formation of 2 O* from surface-bound O2 on the (211) facet of Rh with CH2CHCH2 already adsorbed at an areal density of 2.8 nm⁻², 1.07 nm² surface supercell by r2SCAN+rVV10//rev-vdW-DF2 (remark: not checked against measurements; the layer rearranges into a higher form than its reference, and a lower one may exist; the slab's lower magnetic state isn't used) => reaction energy with each species adsorbed separately -2.22 eV
reaction Ir(cod)(Cp)* + O* → Ir(Cp)* + cyclo[CH(O)CH2CH2CHCHCH2CH2CH]* on Ir(100), cod: 1,5-cyclooctadiene by r2SCAN+rVV10//rev-vdW-DF2 (remark: this method puts whole depositions too far uphill) => reaction energy with each species adsorbed separately -3.22 eV